First-principles data

| crystal | theory | remark | shortest Si-Ti distance (adsorbate Si, surface Ti) [angstrom] | shortest bond from adsorbate Si to surface Si [angstrom] | shortest H-Si distance (adsorbate H, surface Si) [angstrom] | shortest H-Ti distance (adsorbate H, surface Ti) [angstrom] | longest Si–H bond in the adsorbed species [angstrom] | Si–Si bond length in the adsorbate [angstrom] |
|---|---|---|---|---|---|---|---|---|
| Si3H8 on Si-terminated C54-TiSi2(111) | rev-vdW-DF2 | some starts fell apart, so it may be short-lived | 2.73 | 2.88 | 1.77 | 1.85 | 1.88 | 2.36 |